Simulation summary

compound & system & functional & remark & result \\
\hline
Ni_3 cluster on the clean wurtzite ZnO(10$\bar{1}$0) surface & most stable structure located, not reacted with the substrate & PBEsol & the same calculation in r2SCAN+rVV10 missed its lab check; the intact adatom is only metastable; rests on an intact structure that is metastable against reacting with the surface; a cluster changed between flat and heaped in this method; the heaped form may be barely stable, or a saddle & per-atom dissociation energy of the supported cluster into isolated adatoms 0.82 eV; E_(N−1) + E$_1$ − E$_N$ (adsorbed clusters and isolated adatom) 1.47 eV \\
Sn_4 on clean RuAl(110) & most stable structure located, not reacted with the substrate & PBEsol & the same calculation in r2SCAN+rVV10 missed its lab check & per-atom dissociation energy of the supported cluster into isolated adatoms -0.02 eV; E_(N−1) + E$_1$ − E$_N$ (adsorbed clusters and isolated adatom) 0.17 eV; ΔE of fission into supported clusters of size 2 and 2 0.18 eV \\
Mn cluster with 6 atoms on Ti(0001) & most stable structure located, not reacted with the substrate & r²SCAN+rVV10 & this method missed its lab check; the slab's magnetism may be an artefact; a cluster changed between flat and heaped in this method; its magnetic state differs between methods & per-atom dissociation energy of the supported cluster into isolated adatoms 0.19 eV; per-atom atomisation energy of the adsorbed cluster into gas-phase atoms, leaving the clean slab 3.27 eV \\
Mg 4-mer on Si(111) with a complete CH$_3$ termination of one CH$_3$ on every top Si atom & most stable structure located, not reacted with the substrate & HSE06+D3(BJ)//r²SCAN+rVV10 & the same calculation in r2SCAN+rVV10 missed its lab check & per-atom dissociation energy of the supported cluster into isolated adatoms 0.26 eV; per-atom atomisation energy of the adsorbed cluster into gas-phase atoms, leaving the clean slab 0.48 eV; ΔE of fission into supported clusters of size 2 and 2 0.70 eV \\
a 2-atom Au cluster on bare RuO2(110) & lowest form found, unreacted with the surface & RPBE & the same calculation in r2SCAN+rVV10 missed its lab check; the slab's magnetism may be an artefact & per-atom dissociation energy of the supported cluster into isolated adatoms 0.59 eV; E_(N−1) + E$_1$ − E$_N$ (adsorbed clusters and isolated adatom) 1.18 eV; E$_{form}$ per atom (vs. bulk metal) 0.72 eV; per-atom atomisation energy of the adsorbed cluster into gas-phase atoms, leaving the clean slab 1.74 eV \\
3-atom Pd nanocluster on Mo(110) with O occupying threefold hollows in a (2×1) superstructure at 50% of a monolayer & lowest-energy structure found, surface reactions included & r²SCAN+rVV10 & this method missed its lab check; it reacts with the surface, and a lower structure may well be missing & per-atom dissociation energy of the supported cluster into isolated adatoms 0.28 eV; per-atom atomisation energy of the adsorbed cluster into gas-phase atoms, leaving the clean slab 4.23 eV \\
Pt_2 cluster on monolayer MoTe$_2$ & most stable structure located, not reacted with the substrate & HSE06+D3(BJ)//r²SCAN+rVV10 & the same calculation in r2SCAN+rVV10 missed its lab check & per-atom dissociation energy of the supported cluster into isolated adatoms -0.02 eV; E_(N−1) + E$_1$ − E$_N$ (adsorbed clusters and isolated adatom) -0.04 eV; per-atom atomisation energy of the adsorbed cluster into gas-phase atoms, leaving the clean slab 3.61 eV \\
cluster of 4 Sb atoms on a 4H-SiC(0001) surface whose top-layer Si atoms are each terminated by a single H & most stable structure located, not reacted with the substrate & PBEsol & the same calculation in r2SCAN+rVV10 missed its lab check; rests on an intact structure that is metastable against reacting with the surface & per-atom dissociation energy of the supported cluster into isolated adatoms 2.59 eV; E_(N−1) + E$_1$ − E$_N$ (adsorbed clusters and isolated adatom) 4.29 eV \\
a 2-atom Mg cluster on W(110), with half a layer of O in threefold hollows (2×1) & lowest form found, including any reaction with the surface & RPBE & the same calculation in r2SCAN+rVV10 missed its lab check; it reacts with the surface, and a lower structure may well be missing & per-atom dissociation energy of the supported cluster into isolated adatoms 0.16 eV; E$_{form}$ per atom (vs. bulk metal) -0.12 eV; per-atom atomisation energy of the adsorbed cluster into gas-phase atoms, leaving the clean slab 1.45 eV \\
Sb cluster with 4 atoms on Al(111) & most stable structure located, not reacted with the substrate & PBEsol & the same calculation in r2SCAN+rVV10 missed its lab check & per-atom dissociation energy of the supported cluster into isolated adatoms -0.16 eV; E_(N−1) + E$_1$ − E$_N$ (adsorbed clusters and isolated adatom) -0.29 eV; per-atom atomisation energy of the adsorbed cluster into gas-phase atoms, leaving the clean slab 3.40 eV; ΔE of fission into supported clusters of size 2 and 2 -0.15 eV \\
2-atom W cluster on H-terminated Ru(0001), H in fcc sites at full monolayer coverage & lowest-energy structure found, surface reactions included & r²SCAN+rVV10 & this method missed its lab check; it reacts with the surface, and a lower structure may well be missing & per-atom dissociation energy of the supported cluster into isolated adatoms 0.71 eV \\
6-atom Bi cluster on clean beta-phase Mo$_2$N(001) & most stable structure located, not reacted with the substrate & RPBE & the same calculation in r2SCAN+rVV10 missed its lab check; a larger cell may hold a lower, longer shape & per-atom dissociation energy of the supported cluster into isolated adatoms -0.36 eV; E_(N−1) + E$_1$ − E$_N$ (adsorbed clusters and isolated adatom) -0.23 eV; per-atom atomisation energy of the adsorbed cluster into gas-phase atoms, leaving the clean slab 3.03 eV; ΔE of fission into supported clusters of size 3 and 3 0.31 eV \\
supported Zn_6 cluster on hydroxylated α-Al$_2$O$_3$(0001) at a bridging-OH density of 15.3 nm⁻² & most stable structure located, not reacted with the substrate & PBEsol & the same calculation in r2SCAN+rVV10 missed its lab check & per-atom dissociation energy of the supported cluster into isolated adatoms 0.41 eV; E_(N−1) + E$_1$ − E$_N$ (adsorbed clusters and isolated adatom) 0.50 eV; E$_{form}$ per atom (vs. bulk metal) 1.04 eV; per-atom atomisation energy of the adsorbed cluster into gas-phase atoms, leaving the clean slab 0.55 eV; ΔE of fission into supported clusters of size 4 and 2 0.79 eV; ΔE of fission into supported clusters of size 3 and 3 1.24 eV \\
Nb_3 cluster adsorbed on the α-cristobalite SiO$_2$(101) surface at a coverage of 4.9 single silanols/nm² & most stable structure located, not reacted with the substrate & rev-vdW-DF2 & the same calculation in r2SCAN+rVV10 missed its lab check; may include a change of the surface itself; rests on an intact structure that is metastable against reacting with the surface & per-atom dissociation energy of the supported cluster into isolated adatoms 2.85 eV; E_(N−1) + E$_1$ − E$_N$ (adsorbed clusters and isolated adatom) 4.15 eV; E$_{form}$ per atom (vs. bulk metal) 3.46 eV \\
Sb cluster with 2 atoms on Ir(111) & most stable structure located, not reacted with the substrate & RPBE & the same calculation in r2SCAN+rVV10 missed its lab check & per-atom dissociation energy of the supported cluster into isolated adatoms -0.04 eV; E_(N−1) + E$_1$ − E$_N$ (adsorbed clusters and isolated adatom) -0.08 eV; per-atom atomisation energy of the adsorbed cluster into gas-phase atoms, leaving the clean slab 3.94 eV \\
Mg_4 on bare CoSi$_2$(111) terminated by a Si-Co-Si trilayer & most stable structure located, not reacted with the substrate & r²SCAN+rVV10 & this method missed its lab check & per-atom dissociation energy of the supported cluster into isolated adatoms -0.40 eV; E_(N−1) + E$_1$ − E$_N$ (adsorbed clusters and isolated adatom) -0.75 eV; E$_{form}$ per atom (vs. bulk metal) -0.99 eV; per-atom atomisation energy of the adsorbed cluster into gas-phase atoms, leaving the clean slab 2.81 eV; ΔE of fission into supported clusters of size 2 and 2 -0.91 eV \\
Sb_4/θ-TaN(0001) with 1 ML NH occupying the next N sites & most stable structure located, not reacted with the substrate & PBEsol & the same calculation in r2SCAN+rVV10 missed its lab check; an idealized termination & per-atom dissociation energy of the supported cluster into isolated adatoms 1.78 eV; E_(N−1) + E$_1$ − E$_N$ (adsorbed clusters and isolated adatom) 3.13 eV; per-atom atomisation energy of the adsorbed cluster into gas-phase atoms, leaving the clean slab 2.69 eV; ΔE of fission into supported clusters of size 2 and 2 3.09 eV \\
adsorbed Al_2 cluster on the clean (001) surface of C54-type TiSi$_2$ & most stable structure located, not reacted with the substrate & PBEsol & the same calculation in r2SCAN+rVV10 missed its lab check; rests on an intact structure that is metastable against reacting with the surface; the thin slab distorts; the surface is metastable, as it has a lower form & per-atom dissociation energy of the supported cluster into isolated adatoms 0.34 eV; E_(N−1) + E$_1$ − E$_N$ (adsorbed clusters and isolated adatom) 0.68 eV \\
a 3-atom Ir cluster on bare InP(110) & lowest form found, including any reaction with the surface & PBEsol & the same calculation in r2SCAN+rVV10 missed its lab check; an atom lies within the surface; it reacts with the surface, and a lower structure may well be missing & per-atom dissociation energy of the supported cluster into isolated adatoms 0.61 eV; E$_{form}$ per atom (vs. bulk metal) 0.47 eV \\
Mn_3 on clean GaN(10$\bar{1}$0) & most stable structure located, not reacted with the substrate & r²SCAN+rVV10 & this method missed its lab check; the intact adatom is only metastable & per-atom dissociation energy of the supported cluster into isolated adatoms 0.09 eV; E_(N−1) + E$_1$ − E$_N$ (adsorbed clusters and isolated adatom) 0.12 eV \\
Mn_3 on clean TiC(100) & most stable structure located, not reacted with the substrate & r²SCAN+rVV10 & this method missed its lab check & per-atom dissociation energy of the supported cluster into isolated adatoms 0.67 eV; E_(N−1) + E$_1$ − E$_N$ (adsorbed clusters and isolated adatom) 1.00 eV; per-atom atomisation energy of the adsorbed cluster into gas-phase atoms, leaving the clean slab 2.64 eV \\
6-atom titanium nucleus on the clean monoclinic HfO$_2$($\bar{1}$11) surface & most stable structure located, not reacted with the substrate & rev-vdW-DF2 & the same calculation in r2SCAN+rVV10 missed its lab check; rests on an intact structure that is metastable against reacting with the surface & per-atom dissociation energy of the supported cluster into isolated adatoms 1.41 eV; E_(N−1) + E$_1$ − E$_N$ (adsorbed clusters and isolated adatom) 2.25 eV; E$_{form}$ per atom (vs. bulk metal) 1.08 eV; per-atom atomisation energy of the adsorbed cluster into gas-phase atoms, leaving the clean slab 4.30 eV; ΔE of fission into supported clusters of size 4 and 2 2.54 eV; ΔE of fission into supported clusters of size 3 and 3 1.92 eV \\
3-atom Zn cluster on clean beta-phase Si$_3$N$_4$(0001) & most stable structure located, not reacted with the substrate & r²SCAN+rVV10 & this method missed its lab check; the intact adatom is only metastable; the surface is metastable, as it has a lower form & per-atom dissociation energy of the supported cluster into isolated adatoms 0.44 eV; E_(N−1) + E$_1$ − E$_N$ (adsorbed clusters and isolated adatom) 1.43 eV \\
Zn_2 on clean TiN(100) & most stable structure located, not reacted with the substrate & PBEsol & the same calculation in r2SCAN+rVV10 missed its lab check & per-atom dissociation energy of the supported cluster into isolated adatoms 0.19 eV; E_(N−1) + E$_1$ − E$_N$ (adsorbed clusters and isolated adatom) 0.38 eV; E$_{form}$ per atom (vs. bulk metal) 1.08 eV; per-atom atomisation energy of the adsorbed cluster into gas-phase atoms, leaving the clean slab 0.51 eV \\
Ta cluster with 4 atoms on Rh(111) & most stable structure located, not reacted with the substrate & PBEsol & the same calculation in r2SCAN+rVV10 missed its lab check & per-atom dissociation energy of the supported cluster into isolated adatoms -0.26 eV; E_(N−1) + E$_1$ − E$_N$ (adsorbed clusters and isolated adatom) -0.21 eV; E$_{form}$ per atom (vs. bulk metal) 0.49 eV; per-atom atomisation energy of the adsorbed cluster into gas-phase atoms, leaving the clean slab 8.44 eV; ΔE of fission into supported clusters of size 2 and 2 -0.19 eV \\
a 4-atom Zn cluster on monolayer 1T-HfS2 & lowest form found, unreacted with the surface & r²SCAN+rVV10 & this method missed its lab check & per-atom dissociation energy of the supported cluster into isolated adatoms 0.59 eV; E_(N−1) + E$_1$ − E$_N$ (adsorbed clusters and isolated adatom) 0.73 eV; E$_{form}$ per atom (vs. bulk metal) 0.91 eV; per-atom atomisation energy of the adsorbed cluster into gas-phase atoms, leaving the clean slab 0.77 eV; ΔE of fission into supported clusters of size 2 and 2 1.51 eV \\